When substitutional Co on the Ti site in tetragonal strontium titanium trioxide (space group I4/mcm, no. 140) (charge -2, spin 3/2, about Ci symmetry, nucleus: Co with 6 O at 2.05 Å, part of the defect and with the most spin) is calculated with DD-PBE0 on HSE06 geometries (remark: not checked against measurements; some of the distortion may be the host's own), the ⁵⁹Co nuclear quadrupole coupling constant is 116 MHz. When the Sn–Co complex (Sn$_\text{Si}$–Co$_\text{i}$) in diamond cubic elemental silicon (charge +1, spin 1, about C2v symmetry, nucleus: Co with 9 Si at 2.40 to 2.77 Å and 1 Sn at 2.85 Å, part of the defect and with the most spin) is calculated with hybrid DFT (HSE06) (remark: not checked against measurements), the ⁵⁹Co nuclear quadrupole coupling constant is -10.8 MHz and the EFG asymmetry (V$_{xx}$ − V$_{yy}$)/V$_{zz}$ is 0.12.